First-principles data

At the DFT (r2SCAN) level, SrCaMgAg in F-43m shows a net magnetic moment μ of 0.00 Bohr magnetons per atom.
According to r2SCAN+rVV10, K2LiAsS4 in I-42m has a net magnetic moment μ of 0.00 Bohr magnetons per atom.
According to DFT (r2SCAN), Na2CoFe2O5 in P21 has a net magnetic moment μ of 0.00 Bohr magnetons per atom.
According to DFT (r2SCAN), Sr2Sb2O2Se3 in C2/c has a net magnetic moment μ of 0.00 Bohr magnetons per atom.
At the r2SCAN+rVV10 level, LiNbN2 in I41md shows a net magnetic moment μ of 0.00 Bohr magnetons per atom.
At the DFT (r2SCAN) level, CaCu2Ga2 in I4/mmm shows a net magnetic moment μ of 0.00 Bohr magnetons per atom.
According to r2SCAN+rVV10, CaAuBi in P63mc has a net magnetic moment μ of 0.00 Bohr magnetons per atom.
At the DFT (r2SCAN) level, Li4Cr3O8 in F222 shows a net magnetic moment μ of 0.40 Bohr magnetons per atom.
At the DFT (r2SCAN) level, CsCo2In9 in P6/mmm shows a net magnetic moment μ of 0.00 Bohr magnetons per atom.
At the r2SCANh level, VReCl6 in P-31m shows a net magnetic moment μ of 0.00 Bohr magnetons per atom.
At the r2SCAN+rVV10 level, K2Cu2HfS4 in C222 shows a net magnetic moment μ of 0.00 Bohr magnetons per atom.
At the r2SCAN+rVV10 level, Cs2KP in P63/mmc shows a net magnetic moment μ of 0.00 Bohr magnetons per atom.
According to r2SCAN+U, SrCrSi4O10 in P4/ncc (remark: the magnetic order is undecided) has a net magnetic moment μ of 0.00 Bohr magnetons per atom.
At the r2SCAN+U level, TiVF6 in R3 shows a net magnetic moment μ of 0.38 Bohr magnetons per atom.
At the r2SCAN+U level, LuInF6 in R-3 shows a net magnetic moment μ of 0.00 Bohr magnetons per atom.
According to DFT (r2SCAN), Li7Ce2Co2 in Cmmm has a net magnetic moment μ of 0.00 Bohr magnetons per atom.